Calculated properties

formula, space group, case, theory, remark, result
oxygen vacancy with 2 incorporated hydrogen atoms near the interface of amorphous HfO2 on amorphous InGaZn4O7, -, 0.2 Å into the a-HfO2 from interface 1, r²SCAN, one site in one model; one charge is only metastable; a nearby site is lower; a lower state of another sort isn't counted; includes a wider rearrangement of the stack; the same calculation in HSE06 missed its lab check, +2/0 trap level above the valence band edge of amorphous InGaZn4O7 2.75 eV
β-Si3N4(0001) with 6.0 NH2 and 6.0 NH per nm², -, "N atom (in C5H15N2Si; bonded to 2 C and Si; one of 2 alike) of the adsorbed product of the step N-H* + SiMe2(NMe2)2 → N-SiMe(NMe2)2* + CH4, coverage 0.67 per nm²", PBEsol ΔSCF on r2SCAN+rVV10 geometries, "its lab check passed, but had no case like this; the product may have lower forms", "N 1s BE (vs. E_vac of the adsorbate-free surface, one-point calibration to experiment) 402.62 eV; XPS chemical shift of N 1s from the substrate component 2.07 eV"
dissociation of an isolated SiF3(NH3) molecule into SiF2(NH3) and F⁻ upon capture of a free electron, -, -, ωB97M-V//ωB97X-D3(BJ), not checked against measurements, minimum energy thermochemically required for the reaction at 0 K 0.78 eV
clean (110)-oriented InP surface, -, "reaction Ga(CH3)3(g) → Ga(CH3)2* + CH3* (dissociative adsorption; Ga(CH3)2 goes to the P atom and CH3 to the In atom) at two bonded surface atoms (bare In and bare P), simulation box cross-sectional area: 1.47 nm2", rev-vdW-DF2//r2SCAN+rVV10, r2SCAN+rVV10 missed its lab check on barriers, ΔE‡ relative to the adsorbed reactants 0.38 eV; ΔE‡ relative to separated reactants -0.65 eV; E_a (reverse) 0.45 eV
"In-Ga-Zn oxide (amorphous, 2:1:1 metal atomic ratio)", -, "Ga atom (neighbours O at 1.84, 1.86 and 1.94 Å; H at 1.58 Å; nearest metal Zn at 2.85 Å; 1.58 Å from the defect) at an O vacancy holding two H (charge 0; as two H on metals; the missing O was bonded to 1 In, 1 Ga and 1 Zn; nearest metals Zn at 1.5 Å, Ga at 2.0 Å, In at 2.2 Å, Ga at 2.8 Å and Zn at 3.7 Å)", r²SCAN, not checked against measurements; a learned potential made the glass; with the core hole its sign may differ, initial-state Ga 1s binding energy relative to the average for gallium in the defect-free film 0.17 eV; change in the atom's initial-state Ga 1s binding energy on introducing the defect 0.01 eV
α-Al2O3, #167, "P atom occupying an O lattice site (PO), spin-polarized, total moment 0 μB at charge state +7 and 1 μB at charge state +6", HSE, it has rearranged away from the named sites; one charge is never the lowest (negative U); the same atoms are lower as another defect; an unsure charge correction, charge-state transition level (7+/6+) referenced to the VBM 3.39 eV; charge-state transition level (7+/6+) under the CBM 4.73 eV
TiI* -> Ti* + I* on Ti5Si3(0001) terminated by both Si and Ti, -, -, rev-vdW-DF2, the saddle has no imaginary mode on a rigid slab, breaking Ti-I bond distance at the TS 2.94 Å; transition-state net Bader charge of the adsorbate 0.38 e; zero-point energy contribution to the forward activation barrier -0.01 eV
bare Cu(111), -, "reaction [C2H3O2]* + AlMe3 → Me* + [C2H3O2]AlMe2* (AlMe3 = trimethylaluminium) at a full inhibitor layer of acetic acid (bound by AcOH → C2H3O2* + ½ H2; 6.7 per nm²), 1.48 nm² cell, gas at 10 Pa", transition-state theory on r2SCAN+rVV10, "not checked against measurements; from a constrained structure, not a true saddle; the product can fall back, so it assumes a further step that takes 1 s; the top may be a constrained point on the way into the layer; with estimated vibrations", "log10(net TOF / s⁻¹) at 150 °C, without competing reactions 1.4; log10(net TOF / s⁻¹) at 250 °C, without competing reactions 1.1; log10(net TOF / s⁻¹) at 350 °C, without competing reactions 0.3"
aqueous reaction H7FO12Si8 (SMILES F[Si]12O[SiH]3O[SiH]4O[SiH]5O[SiH](O3)O[SiH](O[SiH](O5)O[SiH](O4)O1)O2) + H3PO4 → H10FO16PSi8 (SMILES O=P(O)(O)O[Si]1(F)O[SiH]2O[SiH]3O[SiH](O)O[SiH]4O[SiH](O3)O[SiH](O2)O[SiH](O4)O1), -, "1 molar in pure water, molecules treated as undissociated, explicit solvent omitted", PBE0-D3(BJ)/SMD//B3LYP-D4, checked against only a few measurements, Gibbs free energy of reaction at 25 °C 23.3 kJ mol⁻¹
Si(001)-2×1:H with one P substituent at the partner site of the first atom's dimer, -, "reaction H* + H* → H2(g) (recombinative desorption) at neighbouring atoms of two dimers in one row (Si-H and Si-H), no H bonded to P, surface unit cell of 2.36 nm²", r2SCAN+rVV10, -, "d(H–H) at the TS (bond formed) 0.80 Å; TS bond length of the shorter of the two Si–H bonds that are cleaved 2.31 Å; transition-state interatomic distance of the Si–H bond broken in the reaction, larger of two values 2.31 Å; lower bound on the imaginary frequency of the transition state 279 cm^-1"
zinc-blende AlAs, #216, vanadium atom occupying an Al lattice site, HSE, this method missed its lab check on levels, emission FWHM at 300 K for hole capture in charge state -1 0.26 eV
N at the Σ5 (210)[001] symmetric tilt grain boundary in bcc Mo, -, 1.13 solute atoms per nm², r²SCAN, this method missed its lab check, "minimum segregation energy over all sites, relative to the most stable bulk Mo site (negative if bound) -2.26 eV"